Computed values

| compound | space group | system | theory | remark | result | experimental value |
|---|---|---|---|---|---|---|
| monoclinic Zr2IrPdNi4Si8 | No. 6 | - | SCAN | - | N(E) within ~0.4 eV of EF 0.314 states/eV per atom | - |
| rhombohedral Ta2SiS2 | No. 166 | - | PBE+D3(BJ) | - | N(E) within ~0.2 eV of EF 0.345 states/eV per atom | - |
| trigonal BaMg2P2(11-20) surface | No. 164 | 8.8 Å film | PBE0@PBE | - | computed bandgap energy 2.85 eV | - |
| monoclinic GeSiN2O | No. 8 | V_Ge^{0}, 30-atom cell | GGA-PBEsol | - | M_tot per cell 4 μB | - |
| rhombohedral ScAlO3 | No. 161 | V_Al^{0}, 40-atom cell, from the pure elements | MACE-MPA-0 (machine-learned potential) | - | formation energy E_f 11.54 eV | - |
| t-Te(0001) surface | - | 6.0 Å film | r²SCAN | doubtful: it includes the strain energy of another functional's geometry | surface formation energy 0.14 J/m2 | - |
| trigonal In2AsSb | No. 156 | - | SevenNet-l3i5 (machine-learned potential) | - | ΔHf -0.16 eV atom⁻¹ | - |
| 3R-WS2 | - | - | r²SCAN | - | computed minimum direct band gap 2.061 eV | smallest direct gap = 2.06 eV (3R, 77 K, A exciton transition energy, exciton binding not added) |
| MgGaAlO4 | Imma | Bi substituting for Mg, 1 in 4 | GGA-PBEsol | doubtful | M_tot per cell 0.451 μB; largest local magnetic moment (spin contribution) 0.101 μB | - |
| W2MoSi6 | Fmmm | As substituting for Si (next to 1 Mo, 5 Si and 4 W), 1 in 18 | PET-OMAD-S (machine-learned potential) | - | substitution energy E_sub 1.06 eV | - |
| rhombohedral InGaO3(0001) surface | No. 148 | 18.8 Å film | PBE+D3 | doubtful: it includes the strain energy of another functional's geometry | surface formation energy 1.53 J/m2 | - |
| triclinic NbMoAs4 | No. 1 | - | r²SCAN | - | N(E) within ~0.4 eV of EF 0.398 states/eV per atom | - |